First-principles data

Ga-Zn-O in the amorphous phase (Ga:Zn at. ratio 1:5), Zn atom (bonded to 4 O; 3.07 Å from the defect) at interstitial H (charge -1; as H on metal; nearest metals Zn at 1.6 Å, Zn at 1.7 Å, Zn at 2.4 Å, Zn at 2.4 Å and Zn at 3.0 Å) by r2SCAN (remark: not checked against measurements; a learned potential made the glass; usually not the lowest form at this charge; without the cell's charged background, about 0.2 eV higher per unit of positive charge; with the core hole its sign may differ) → Zn 1s XPS binding energy shift (initial-state approximation) referenced to the mean of all Zn sites in the defect-free film -0.02 eV, defect-induced initial-state shift in the Zn 1s binding energy of the same atom 0.29 eV